Li on Si's site in 3C-SiC (F-43m) (charge -1, 2 unpaired electrons, no free-carrier scattering, 1e20 defects/cm³) was studied in PBEsol (partly with r2SCAN force constants) + T-matrix and Boltzmann transport (remark: the same calculation in r2SCAN missed its lab check on dopants that give free carriers; leaves out scattering by the defect's spin or reorientation; rough, as its electronic state depends on the k-points; sensitive to a small gap between the defect's levels), where its mean inverse phonon lifetime at 2 THz from the defect mass difference alone equals 0.041 ns⁻¹, its mean inverse phonon lifetime at 3 THz from the defect mass difference alone equals 0.21 ns⁻¹, its mean inverse phonon lifetime at 4 THz from the defect mass difference alone equals 0.67 ns⁻¹, its mean inverse phonon lifetime at 6 THz from the defect mass difference alone equals 3.5 ns⁻¹, its mean inverse phonon lifetime at 8 THz from the defect mass difference alone equals 14 ns⁻¹ and its mean inverse phonon lifetime at 12 THz from the defect mass difference alone equals 84 ns⁻¹.

Within HSE06 (partly with r2SCAN force constants) + T-matrix and Boltzmann transport, a substitutional silver impurity at the zinc site (Ag_Zn) in rhombohedral ZnInGaO4 (indium gallium zinc oxide) (R3m, No. 160) (ordered model, charge +1, no free-carrier scattering, 1e20 defects/cm³) (remark: the same calculation in r2SCAN missed its lab check on dopants that give free carriers; the real, disordered material conducts heat much less well) is found to have a mean inverse phonon lifetime at 0.5 THz from the defect mass difference alone of 0.0022 ns⁻¹, a mean inverse phonon lifetime at 1 THz from the defect mass difference alone of 0.040 ns⁻¹, a mean inverse phonon lifetime at 1.5 THz from the defect mass difference alone of 0.27 ns⁻¹, a mean inverse phonon lifetime at 2 THz from the defect mass difference alone of 1.3 ns⁻¹, a mean inverse phonon lifetime at 3 THz from the defect mass difference alone of 15 ns⁻¹ and a mean inverse phonon lifetime at 4 THz from the defect mass difference alone of 32 ns⁻¹.

Ni on In's site in bixbyite In2O3 (Ia-3) (S6-symmetric In site, charge -1, 2 unpaired electrons, no free-carrier scattering, 1e20 defects/cm³) was studied in PBEsol (partly with r2SCAN force constants) + T-matrix and Boltzmann transport (remark: the same calculation in r2SCAN missed its lab check on dopants that give free carriers; leaves out scattering by the defect's spin or reorientation), where its mean inverse phonon lifetime at 0.5 THz from the defect mass difference alone equals 0.0040 ns⁻¹, its mean inverse phonon lifetime at 1 THz from the defect mass difference alone equals 0.062 ns⁻¹, its mean inverse phonon lifetime at 1.5 THz from the defect mass difference alone equals 0.32 ns⁻¹, its mean inverse phonon lifetime at 2 THz from the defect mass difference alone equals 1.1 ns⁻¹, its mean inverse phonon lifetime at 3 THz from the defect mass difference alone equals 10 ns⁻¹ and its mean inverse phonon lifetime at 4 THz from the defect mass difference alone equals 23 ns⁻¹.